Computed values

Gd1 O1 P1 Zn1(11-20) slab (R-3m, No. 166), t_film = 5.8 Å
functional: PBEsol
surface energy: 1.07 J/m2

Ga1 Ge2 Pd8(001) slab (Immm, No. 71), t_film = 17.4 Å
functional: HSE06
density of states within about 0.2 eV of the Fermi level: 0.264 states/eV per atom

Se(100) slab (Cmcm, No. 63), t_film = 12.4 Å
functional: HSEsol
remark: doubtful
work function: 4.91 eV
experiment: Se (gray, P3121): work function = 5.9 eV (listed as electronic, not thermal, work function)

Ag1 Al2 Y1 (C2/m, No. 12), neutral aluminum vacancy (VAl), supercell of 36 atoms
functional: PBEsol
density of states within about 0.4 eV of the Fermi level: 0.552 states/eV per atom

Ba1 Co1 La1 Mg2 (P4/mmm, No. 123), neutral lanthanum vacancy (VLa), relative to the pure elements, supercell of 30 atoms
functional: OFR2
remark: doubtful: it includes the strain energy of another functional's geometry
formation energy: 2.13 eV

Cd2 Mg1 O6 Zn3 (Cm, No. 8)
functional: SCAN+rVV10
remark: doubtful: it includes the strain energy of another functional's geometry
energy of mixing from CdZn2O3 and CdMg2O3 in the P21 structure: -0.461 meV/atom

Bi2 Fe1 O6 Sn1(010) slab (P21/c, No. 14), t_film = 12.0 Å
functional: PBEsol+DMFT
largest lasting moment of a d shell in the paramagnet: 3.849 μB
largest instantaneous moment of a d shell: 3.871 μB

Ga5 Pt1 Sc3 (P-62m, No. 189)
functional: PET-OMat-S (machine-learned potential)
remark: without LO-TO splitting
highest zone-center phonon frequency: 229 cm-1

Cu2 In1 Pd8(100) slab (C2/m, No. 12), t_film = 6.6 Å
functional: r2SCAN
density of states within about 0.2 eV of the Fermi level: 0.841 states/eV per atom

Hf3 O12 Sr4 Ti1 (P-1, No. 2), neutral oxygen vacancy (VO) (site 1 of 6), relative to the pure elements, supercell of 40 atoms
functional: HSE06
remark: doubtful: it includes the strain energy of another functional's geometry
formation energy: 6.88 eV

HfMoN (P4/nmm), (110) surface, 9.0 Å film
functional: r2SCAN
surface energy: 2.15 J/m2

Au3 Sn2(010) slab (Fdd2, No. 43), t_film = 3.5 Å
functional: LDA
density of states within about 0.2 eV of the Fermi level: 0.522 states/eV per atom